We ran PBEsol on HSE06 geometries on fluorine on the oxygen site paired with lithium on the zinc site in InGaZnO₄ [P2/m] (Ga and Zn ordered in rows, charge +2, spin 1, on the O site with 3 In and 1 Zn at a mean 2.12 Å, about C1 symmetry, nucleus: F with 1 Li at 2.04 Å and 3 In at 2.29 to 2.33 Å, part of the defect, 2.79 Å from the atom with the most spin) (remark: in a test radical the isotropic part was over 25% off the all-electron value) and found that its isotropic ¹⁹F hyperfine coupling a is -3.78 MHz and its axial ¹⁹F hyperfine coupling b (A∥ = a + 2b) is -3.96 MHz.